Calculated properties

crystal & symmetry & case & method & result \\
\hline
PbCuF6 & P-1 & face: (1 1 1) & r2SCAN+rVV10 & E_surf of the energetically most favourable (111) termination 0.41 J m-2 \\
rock-salt NaCl & Fm-3m & - & r2SCAN+rVV10 & E_surf of the energetically most favourable (111) termination 0.653 J m-2 \\
Sc6Al2O & Fm-3m & face: (1 1 1) & r2SCAN & E_surf of the energetically most favourable (111) termination 1.23 J m-2; WF of the (111) termination with the lowest surface energy 3.80 eV \\